orthorhombic Y5Fe5Cd (Cmcm, No. 63)
functional: GGA-PBE
volume: 20.7 Å³ per atom

tetragonal Y2In3N5 (I4/mmm, No. 139)
functional: GGA-PBEsol
volume: 13.3 Å³ per atom

CuAlCl4 (P2/m), -2.4% uniaxial strain along [100]
functional: r²SCAN
remark: doubtful
mh* (harmonic average over directions): 4.708 m0

rock-salt sodium fluoride
functional: r²SCAN
computed smallest valence-to-conduction band gap at the same k-point: 7.364 eV
experiment: band gap 11.9 eV

orthorhombic ordered Ga0.5Al0.5P0.75As0.25 (Amm2, No. 38)
functional: GFN1-xTB (tight binding)
volume: 22.0 Å³ per atom

monoclinic Al6P2As3Sb (Cm, No. 8), +1.6% strain applied along the [001] axis
functional: PBE+D3(BJ)
remark: doubtful
me*: 0.16 m0

TiIr3Al8 (Cmmm)
functional: GGA-PBEsol
volume: 17.5 Å³ per atom

tetragonal Sr2TiRuO6 (I4/m, No. 87), in the unit cell of Sr2HfRuO6
functional: r²SCAN+rVV10
mean density of states in a window of roughly ±0.2 eV centred on EF: 0.239 states/eV per atom
spin polarisation near the Fermi level: -100 %
largest local spin magnetic moment μ_spin: 1.481 μB